Computed values

With BLYP, we obtain for K1 Rb3 S2 [P-4m2] a mean atomic volume of 40.8 Å³/atom.

With PBEsol+SOC, we obtain for RuNiCu [P4mm] a density of states within about 0.2 eV of the Fermi energy of 1.236 states/eV per atom, a highest spin moment of any atom of 0.305 Bohr magnetons and a largest orbital moment magnitude on any atom of 0.028 Bohr magnetons.

Calculations on Zn4SSe2Te [Pmm2] with r²SCAN0 yield a computed bandgap energy of 3.07 eV.

With DFT (LDA), we obtain for Ag1 Cu1 In2 Te4 [I-42m] (biaxially strained by -1% in the (001) plane) a mean atomic volume of 30.3 Å³/atom.

Calculations on Mg1 Rh1 Zr2 [P4mm] ([110] axis strained uniaxially by +1.5%) with DFT-r2SCAN yield a ⟨ε⊥⟩ of -0.487 %.

Calculations on Sn5Si7 [Cm] (at 1.5 GPa) with DFT-r2SCAN yield a density of states within about 0.4 eV of the Fermi energy of 0.091 states/eV per atom.

Calculations on C1 N1 Nb3 Ta1 [Cm] with DFT (LDA) yield a density of states within about 0.2 eV of the Fermi energy of 0.636 states/eV per atom.

Calculations on NbNi2 [Cmcm] with BEEF-vdW yield a density of states within about 0.2 eV of the Fermi energy of 0.747 states/eV per atom.

With MACE-MPA-0 (machine-learned potential), we obtain for Cu3 Ir1 Pt2 [P4/mmm] (remark: without LO-TO splitting) a highest-frequency Γ mode without LO–TO splitting of 197 cm^-1.

Calculations on Ag1 Al2 Ta1 [P4/mmm] with PET-OMat-S (machine-learned potential) yield a formation energy of -0.15 eV/atom.

With DFT-HSE06, we obtain for Au2 Pd3 Sr1 [Cmmm] (remark: doubtful: the average over energy may be far from the value at the Fermi level itself, and can even change the other way) a density of states within about 0.4 eV of the Fermi energy of 0.357 states/eV per atom.

With PET-OMAD-S (machine-learned potential), we obtain for B3 BeSe a mean atomic volume of 16.9 Å³/atom.

With DFT-r2SCAN, we obtain for SnSi2 [I41/amd] a frequency of the lowest Γ-point optical mode (negative values denote imaginary frequencies) of 73.66 cm^-1, an isotropic average of the lattice thermal conductivity tensor at 300 K of 46.84 W/m-K, a lattice contribution to the thermal conductivity normal to the c axis at 300 K of 54.01 W/m-K, a lattice thermal conductivity κL along c at 300 K of 32.51 W/m-K and an isotropic average of the lattice thermal conductivity tensor at 300 K in the absence of isotopic disorder of 54.68 W/m-K.

With DFT-PBEsol, we obtain for H1 La1 O3 Se1 [P2_1/m] (in the LaSeO3F lattice) (remark: without LO-TO splitting) a highest-frequency Γ mode without LO–TO splitting of 1094 cm^-1.

With DFT-r2SCAN, we obtain for Cl3 Mo1 [R-3c] a highest spin moment of any atom of 2.141 Bohr magnetons.

Calculations on B2 Ba1 Ge1 O6 [R-3] ([0001] axis strained uniaxially by +1.5%) with DFT-r2SCAN yield a cell parameter a of 4.835 Å, a cell length c of 17.52 Å, a volumetric mass density of 4.599 g/cm³, a mean nearest-neighbour distance of 1.561 Å, a shortest center-to-vertex distance in the B coordination polyhedron of 1.376 Å and a longest B bond length in the first coordination shell of 1.376 Å.

Experiment gives unstrained Co1 La1 O3 (R-3c) a band gap of 0.3 eV. With DFT-HSE06, we obtain for Co1 La1 O3 [Imma] (in the LaAlO3 lattice) (remark: doubtful) a computed min. direct gap of 2.601 eV.

With DFT-PBEsol, we obtain for Al1 Au2 Ga1 S4 [I-4] a hole effective mass (harmonic mean over directions) of 0.194 mₑ.

With DFT-PBEsol, we obtain for In1 Zn1 Zr2 [P4/mmm] a frequency of the lowest Γ-point optical mode (negative values denote imaginary frequencies) of 98.22 cm^-1, a 300 K lattice-scattering resistivity in the basal plane of 25.09 uOhm cm, a phonon resistivity ρph parallel to c at T = 300 K of 77.46 uOhm cm, an EPC constant λ of 0.426 and an average distance an electron travels between collisions at 300 K of 4.998 nm.

With PET-OMAD-S (machine-learned potential), we obtain for C4 Si3 W1 [Amm2] a formation energy of 0.15 eV/atom.

Calculations on Co2 In3 Zr3 [P-62m] with MACE-MPA-0 (machine-learned potential) yield a bulk elastic modulus of 110 GPa.

Calculations on Zn8S3SeTe4 [P3m1] with Stillinger-Weber (force field) yield a G_VRH of 35.59 GPa, a VRH Young's modulus of 94.46 GPa, a second-order elastic constant C11 of 163.1 GPa, a second-order elastic constant C12 of 81.50 GPa, a second-order elastic constant C13 of 55.93 GPa and a second-order elastic constant C33 of 122.1 GPa.

With HISS+SOC, we obtain for I4 In1 K2 Na1 [P2/m] ([010] axis strained uniaxially by +0.75%) a computed min. direct gap of 3.657 eV.

Calculations on Li3 P1 S1 Se3 [Cm] with GW (G0W0@HSE06) yield a computed min. direct gap of 4.053 eV.